{"compound": "boron nitride", "space_group": "No. 216", "system": "O(i), defect charge +1, spin magnetic moment 1 μ_B", "method": "hybrid DFT (HSE06)", "remark": "from a small supercell, whose images affect the defect strongly", "minimum principal value of the onsite force-constant tensor Φ_ii of the oxygen atom [eV/Å²]": 11.5, "on-site force constant of O along the intermediate principal axis [eV/Å²]": 35.4, "on-site force constant of O along the stiffest direction [eV/Å²]": 83.3}